HSE06 gives MgMnRh2 in Fm-3m, No. 225 (remark: not the ground state; doubtful: it includes the strain energy of another functional's geometry) an enthalpy of formation of -0.6 eV per atom.
PBEsol gives CoPt3 in P4/nmm, No. 129 an enthalpy of formation of 0.0 eV per atom.
PBEsol gives La2Ti2O7 in C2/m an enthalpy of formation of -3.4 eV per atom.
PBEsol predicts that CdFeRh4Al2 in P4/mmm, No. 123 has an enthalpy of formation of -0.6 eV per atom.
MACE-MPA-0 (machine-learned potential) predicts that Fe3Co4 in R3, No. 146 has an enthalpy of formation of 0.0 eV per atom.
PBEsol gives TaCuAgAl in F-43m an enthalpy of formation of 0.2 eV per atom.
HSE06 gives Zr2Ti2Fe2As3 in Imm2, No. 44 (remark: doubtful: it includes the strain energy of another functional's geometry) an enthalpy of formation of -0.8 eV per atom.
HSE06 gives YPt2Al in P63/mmc an enthalpy of formation of -1.3 eV per atom.
LDA gives Ca5PdCd4 in P4/mmm, No. 123 an enthalpy of formation of -0.4 eV per atom.
r2SCAN predicts that MgCdSi2As4 in Ama2, No. 40 has an enthalpy of formation of -0.2 eV per atom.
LDA gives LaLuSi2 in Amm2 (remark: doubtful: it includes the strain energy of another functional's geometry) an enthalpy of formation of -0.7 eV per atom.
HSE06 gives CaAu4Bi4 in I4/m, No. 87 an enthalpy of formation of -0.2 eV per atom.
PBEsol gives Mg4ZrTiFe2Rh8 in I4/mmm, No. 139 an enthalpy of formation of -0.5 eV per atom.
SevenNet-0 (machine-learned potential) predicts that LaSn2TaO6 in Fm-3m, No. 225 has an enthalpy of formation of -2.1 eV per atom.
TM gives Nb10Pb7 in P-31m, No. 162 an enthalpy of formation of 0.2 eV per atom.
SevenNet-0 (machine-learned potential) predicts that HZn2PSe5 in P-1, No. 2 (remark: doubtful: it relaxed to a cell whose proportions differ from the given one's by over 8%) has an enthalpy of formation of -0.3 eV per atom.